First-principles data

alpha-quartz SiO2 (P3221), As on Si's site next to a vacancy of O, charge 0, spin 1/2, about C1 symmetry, nucleus: O with 2 Si at 1.62 Å, 1.62 Å from the atom with the most spin, the higher in isotropic coupling's size of 2 such by PBEsol on HSE06 geometries => isotropic hyperfine parameter a for ¹⁷O -59.2 MHz, uniaxial hyperfine constant b of the oxygen-17 nucleus (A∥ = a + 2b) -10.9 MHz, e²qQ/h for ¹⁷O -4.68 MHz, spin-up minus spin-down electron count in the atom's Voronoi cell 0.071 electrons